{"formula": "hexagonal Nb4Ag3", "sg": "P6/mmm, hexagonal", "case": "on the lattice of Nb4Cu3", "xc": "r2SCAN meta-GGA", "elastic constant C33 [GPa]": 498.9, "elastic constant C44 [GPa]": 72.81, "ν (Hill average)": 0.365, "v_L (polycrystal) [km/s]": 6.367, "transverse wave speed c_T in a polycrystalline solid [km/s]": 2.936, "Debye temperature (elastic) [K]": 397.5}
{"formula": "tetragonal Mn4Fe2GeSi", "sg": "P-4m2, tetragonal", "xc": "TM", "remark": "doubtful: it includes the strain energy of another functional's geometry", "E_form [eV per atom]": -0.36}